{"formula": "trigonal Al7Zn2", "sg": "P-31m, No. 162", "case": "(10-10) slab, 4.2 Å slab", "xc": "DFT-HSE06", "remark": "doubtful: it includes the strain energy of another functional's geometry", "surface energy [J/m2]": 0.96}